Task: estimate the HSEsol result for Gd(NO3)(OH)2 (P2_1).
Answer: enthalpy of formation -1.62 eV per atom